DFT results

| Compound | Space group | Theory | Remark | Result |
|---|---|---|---|---|
| rhombohedral BrCaMgP | R-3m | r2SCAN+rVV10 | - | exfoliation energy normalised by in-plane area 11.7 meV/Å^2; energy per atom required to isolate a layer from the bulk 23 meV atom⁻¹; depth of the monolayer valence band maximum below the vacuum level 6.16 eV; monolayer electron affinity 3.71 eV |
| RuCl2F | Immm | r2SCAN+rVV10 | - | exfoliation energy normalised by in-plane area 15.9 meV/Å^2; energy per atom required to isolate a layer from the bulk 55 meV atom⁻¹; density of states D(EF) of the free-standing layer 0.48 per eV per atom; work function W of the 2D sheet 5.85 eV |
| monoclinic BrCY | C2/m | r2SCAN+rVV10 | - | exfoliation energy normalised by in-plane area 14.1 meV/Å^2; energy per atom required to isolate a layer from the bulk 31 meV atom⁻¹; density of states D(EF) of the free-standing layer 0.25 per eV per atom; work function W of the 2D sheet 4.52 eV; out-of-plane distance between a layer's outermost nuclei 6.66 angstrom |
| Ca2CoSi | R3m | r2SCAN+rVV10 | - | exfoliation energy normalised by in-plane area 54.5 meV/Å^2; energy per atom required to isolate a layer from the bulk 184 meV atom⁻¹; density of states D(EF) of the free-standing layer 0.88 per eV per atom; work function W of the 2D sheet 3.05 eV; out-of-plane distance between a layer's outermost nuclei 3.69 angstrom |
| rhombohedral Cl2Ni | R-3m | r2SCAN+U+rVV10 | - | exfoliation energy normalised by in-plane area 14.1 meV/Å^2; energy per atom required to isolate a layer from the bulk 49 meV atom⁻¹; depth of the monolayer valence band maximum below the vacuum level 7.72 eV; monolayer electron affinity 4.53 eV |
| Ba2Ni2Cu | R-3m | r2SCAN+rVV10 | - | exfoliation energy normalised by in-plane area 38.7 meV/Å^2; energy per atom required to isolate a layer from the bulk 118 meV atom⁻¹; exfoliation energy relative to a lower-energy bulk stacking 40.6 meV/Å^2; density of states D(EF) of the free-standing layer 0.63 per eV per atom; work function W of the 2D sheet 2.77 eV |
| HfSbTe4 | C2/m | r2SCAN+rVV10 | - | exfoliation energy normalised by in-plane area 19.5 meV/Å^2; energy per atom required to isolate a layer from the bulk 95 meV atom⁻¹; density of states D(EF) of the free-standing layer 0.43 per eV per atom; work function W of the 2D sheet 5.35 eV; out-of-plane distance between a layer's outermost nuclei 3.52 angstrom |
| CdSn2O2BrCl | Cm | r2SCAN+rVV10 | - | exfoliation energy normalised by in-plane area 17.0 meV/Å^2; energy per atom required to isolate a layer from the bulk 56 meV atom⁻¹; vacuum level difference between the two sides of the monolayer 0.02 eV |
| rhombohedral In2S4Zn | R3m | r2SCAN+rVV10 | - | exfoliation energy normalised by in-plane area 34.1 meV/Å^2; energy per atom required to isolate a layer from the bulk 63 meV atom⁻¹; exfoliation energy relative to a lower-energy bulk stacking 34.7 meV/Å^2; vacuum level difference between the two sides of the monolayer 2.66 eV; out-of-plane distance between a layer's outermost nuclei 9.42 angstrom |
| Zn3Si4O10(OH)2 | P-1 | r2SCAN+rVV10 | - | exfoliation energy normalised by in-plane area 15.9 meV/Å^2; energy per atom required to isolate a layer from the bulk 18 meV atom⁻¹; depth of the monolayer valence band maximum below the vacuum level 7.54 eV; monolayer electron affinity 2.95 eV; out-of-plane distance between a layer's outermost nuclei 6.57 angstrom |
| monoclinic ErN3O9 | P21/c | r2SCAN+rVV10 | 4f levels left out | exfoliation energy normalised by in-plane area 15.7 meV/Å^2; energy per atom required to isolate a layer from the bulk 17 meV atom⁻¹; depth of the monolayer valence band maximum below the vacuum level 8.62 eV; monolayer electron affinity 4.71 eV; out-of-plane distance between a layer's outermost nuclei 9.56 angstrom |
| CoSeCl | P3m1 | r2SCAN+rVV10 | - | exfoliation energy normalised by in-plane area 17.1 meV/Å^2; energy per atom required to isolate a layer from the bulk 55 meV atom⁻¹; exfoliation energy relative to a lower-energy bulk stacking 17.5 meV/Å^2; vacuum level difference between the two sides of the monolayer 0.14 eV |
| hexagonal MoS2 | P63/mmc | r2SCAN+rVV10 | - | exfoliation energy normalised by in-plane area 20.8 meV/Å^2; energy per atom required to isolate a layer from the bulk 61 meV atom⁻¹; exfoliation energy relative to a lower-energy bulk stacking 22.5 meV/Å^2; depth of the monolayer valence band maximum below the vacuum level 6.15 eV |
| tetragonal Se2Zr3 | I4/mmm | r2SCAN+rVV10 | - | exfoliation energy normalised by in-plane area 32.9 meV/Å^2; energy per atom required to isolate a layer from the bulk 86 meV atom⁻¹; density of states D(EF) of the free-standing layer 0.28 per eV per atom; work function W of the 2D sheet 4.03 eV; out-of-plane distance between a layer's outermost nuclei 5.69 angstrom |
| trigonal NbSeTe | P3m1 | r2SCAN+rVV10 | - | exfoliation energy normalised by in-plane area 24.8 meV/Å^2; energy per atom required to isolate a layer from the bulk 92 meV atom⁻¹; density of states D(EF) of the free-standing layer 0.49 per eV per atom; vacuum level difference between the two sides of the monolayer 0.54 eV; monolayer total magnetic moment 0.46 μB per formula unit |
| rhombohedral BSe | R-3m | r2SCAN+rVV10 | - | exfoliation energy normalised by in-plane area 17.7 meV/Å^2; energy per atom required to isolate a layer from the bulk 41 meV atom⁻¹; depth of the monolayer valence band maximum below the vacuum level 5.91 eV; monolayer electron affinity 2.66 eV |
| trigonal F2O6P2Th | P-3m1 | r2SCAN+rVV10 | - | exfoliation energy normalised by in-plane area 18.6 meV/Å^2; energy per atom required to isolate a layer from the bulk 51 meV atom⁻¹; depth of the monolayer valence band maximum below the vacuum level 8.30 eV; monolayer electron affinity 2.41 eV |
| trigonal AsGaGeS | P3m1 | r2SCAN+rVV10 | - | exfoliation energy normalised by in-plane area 15.6 meV/Å^2; energy per atom required to isolate a layer from the bulk 46 meV atom⁻¹; exfoliation energy relative to a lower-energy bulk stacking 16.3 meV/Å^2; vacuum level difference between the two sides of the monolayer 0.19 eV |
| CoFeTe4 | P2/m | r2SCAN+rVV10 | - | exfoliation energy normalised by in-plane area 27.8 meV/Å^2; energy per atom required to isolate a layer from the bulk 117 meV atom⁻¹; exfoliation energy without layer relaxation 38.6 meV/Å^2; density of states D(EF) of the free-standing layer 0.43 per eV per atom; work function W of the 2D sheet 4.89 eV |
| trigonal InSeSn | P-3m1 | r2SCAN+rVV10 | - | exfoliation energy normalised by in-plane area 16.4 meV/Å^2; energy per atom required to isolate a layer from the bulk 43 meV atom⁻¹; exfoliation energy relative to a lower-energy bulk stacking 16.8 meV/Å^2; density of states D(EF) of the free-standing layer 0.09 per eV per atom; monolayer band overlap 0.17 eV |
| tetragonal InOPuTe2 | P4/nmm | r2SCAN+rVV10 | - | exfoliation energy normalised by in-plane area 24.1 meV/Å^2; energy per atom required to isolate a layer from the bulk 39 meV atom⁻¹; density of states D(EF) of the free-standing layer 0.70 per eV per atom; work function W of the 2D sheet 5.21 eV; monolayer total magnetic moment 4.59 μB per formula unit |
| monoclinic AuO | C2/m | r2SCAN+rVV10 | - | exfoliation energy normalised by in-plane area 33.3 meV/Å^2; energy per atom required to isolate a layer from the bulk 159 meV atom⁻¹; depth of the monolayer valence band maximum below the vacuum level 5.38 eV |
| monoclinic C16H12CoN2O6 | P21/c | r2SCAN+rVV10 | - | exfoliation energy normalised by in-plane area 36.8 meV/Å^2; energy per atom required to isolate a layer from the bulk 24 meV atom⁻¹; depth of the monolayer valence band maximum below the vacuum level 7.85 eV; monolayer electron affinity 6.14 eV; monolayer total magnetic moment 3 μB per formula unit |
| trigonal BiHfSe | P3m1 | r2SCAN+rVV10 | - | exfoliation energy normalised by in-plane area 24.0 meV/Å^2; energy per atom required to isolate a layer from the bulk 91 meV atom⁻¹; density of states D(EF) of the free-standing layer 0.49 per eV per atom; vacuum level difference between the two sides of the monolayer 0.31 eV; out-of-plane distance between a layer's outermost nuclei 3.83 angstrom |